PET-OMat-S (machine-learned potential) run on Sc5SiTe4 in I4/m (remark: without LO-TO splitting) finished: highest zone-center phonon = 363 cm-1
PET-MAD-S 1.6 (machine-learned potential) run on Ba2PtCu in R3m (remark: without LO-TO splitting) finished: highest zone-center phonon = 158 cm-1
GGA-PBEsol run on Mo6Ag in Fmmm (remark: without LO-TO splitting) finished: highest zone-center phonon = 263 cm-1
MACE-MPA-0 (machine-learned potential) run on Pd5NiGeSi2 in Amm2 (remark: without LO-TO splitting) finished: highest zone-center phonon = 365 cm-1
PET-OMAD-S (machine-learned potential) run on Mg2GeSiN4 in Pmn21 (remark: without LO-TO splitting) finished: highest zone-center phonon = 847 cm-1
GGA-PBEsol run on Nb2TiMoC4 in I-4m2 (remark: without LO-TO splitting) finished: highest zone-center phonon = 629 cm-1
GGA-PBEsol run on Ba5Bi2O2 in C2/m (remark: without LO-TO splitting) finished: highest zone-center phonon = 319 cm-1
GGA-PBEsol run on Ti2NbC in C2/m (remark: without LO-TO splitting) finished: highest zone-center phonon = 659 cm-1
GGA-PBEsol run on Ti4NbN4 in I4/m (remark: without LO-TO splitting) finished: highest zone-center phonon = 616 cm-1
GGA-PBEsol run on Cs3AgF4 in Immm (remark: without LO-TO splitting) finished: highest zone-center phonon = 303 cm-1
PET-MAD-S 1.6 (machine-learned potential) run on AuAgSb in F-43m (remark: without LO-TO splitting) finished: highest zone-center phonon = 132 cm-1
GGA-PBEsol run on V2IrC in P63/mmc (remark: without LO-TO splitting) finished: highest zone-center phonon = 738 cm-1
PET-OMat-S (machine-learned potential) run on YAgCuIn in F-43m (remark: without LO-TO splitting) finished: highest zone-center phonon = 163 cm-1
SevenNet-0+D3(BJ) (machine-learned potential) run on ordered W0.2Mo0.8SSe in Cm (remark: without LO-TO splitting) finished: highest zone-center phonon = 402 cm-1
GGA-PBEsol run on La2Sc2Bi2P in I4/mmm (remark: without LO-TO splitting) finished: highest zone-center phonon = 499 cm-1
PET-OMat-S (machine-learned potential) run on La3RhAl3Ge2 in P-62m (remark: without LO-TO splitting) finished: highest zone-center phonon = 287 cm-1